DFT results

| Compound | Symmetry | Functional | ΔE_f [eV per atom] |
|---|---|---|---|
| BaCuTeO4 | Cc | r²SCAN+rVV10 | -1.63 |
| ZrOCN₂ | Imm2, no. 44 | rev-vdW-DF2 | -1.20 |
| AlZrSc₂ | I4/mmm, no. 139 | r2SCAN | -0.22 |
| Fe₄TaHf | F4̄3m, no. 216 | r2SCAN | -0.16 |
| CaRbAsO₄ | Cmcm, no. 63 | r2SCAN | -2.23 |
| BeNd₂Sb₄ | P4̄m2, no. 115 | r²SCAN+rVV10 | -0.84 |
| Cs2(OH)2·H2O | Pmm2 | r²SCAN+rVV10 | -1.35 |
| NbON | Pmmn, no. 59 | r²SCAN+D3 | -1.86 |
| BiPoF | P3m1 | r²SCAN+rVV10 | -1.16 |
| NaPtPb | P4/nmm | r2SCAN | -0.32 |
| OsW₃Sc₂ | R3̄m, no. 166 | r2SCAN | -0.13 |
| HgCd2AsAt3 | Pmm2 | r²SCAN+rVV10 | -0.31 |
| KAu2AsP2 | C2/c | r²SCAN+rVV10 | -0.30 |
| PtLi₂S₃ | C2/m, no. 12 | PBE | -0.81 |
| AuPtTi₆N₂ | Fm3̄m, no. 225 | r2SCAN | -1.24 |
| AuRb₃C₄ | I4/mmm, no. 139 | r2SCAN | 0.19 |
| BaPd2Sb2 | I4/mmm | PBE | -0.78 |
| Pt₂Ni₃Th | P6/mmm, no. 191 | r2SCAN | -0.62 |
| Ta₂HfN₂ | R3̄m, no. 166 | r2SCAN | -1.29 |
| ScLiCl₃ | C2/c, no. 15 | r2SCAN | -2.12 |
| Fe2Ga2GeN5 | P1 | r2SCAN | -0.29 |
| Cd₂NdLi | Fm3̄m, no. 225 | r2SCAN | -0.32 |
| CuRh₂TbB₂ | Cmmm, no. 65 | r2SCAN | -0.53 |
| Ac₄Te₅S | P2₁/m, no. 11 | r²SCAN+rVV10 | -2.00 |